Calculated properties

Crystal & Symmetry & Case & Method & Remark & top zone-centre optical mode [1/cm] \\
\hline
Zn2Hg2Se3S & Pm & - & DFT (PBEsol) & without LO-TO splitting & 296 \\
NaRhCl6 & R-3 & - & SevenNet-l3i5 (machine-learned potential) & without LO-TO splitting & 311 \\
Ga2Sb2NP3 & P3m1 & - & PET-OMat-S (machine-learned potential) & without LO-TO splitting & 480 \\
HgCdSTe & R3m & +1% biaxial strain in the (0001) plane & DFT (r2SCAN) & without LO-TO splitting & 254 \\